At the DFT-r2SCAN level, monoclinic Nb2InLuO8 in Cm shows a frequency of the lowest Γ-point optical mode (negative values denote imaginary frequencies) of 62.34 1/cm, a mean electronic dielectric constant ε_∞ of 4.124 and an orientationally averaged refractive index in the long-wavelength limit of 2.031.
According to DFT-HSE06, monoclinic Y3TiN4 in Pm has a volume of 15.6 Å3/atom.